Computed values

formula & theory & remark & energy relative to the R3m structure [meV/atom] \\
\hline
4H-SiC & PBE & doubtful: it includes the strain energy of another functional's geometry & 0.26 \\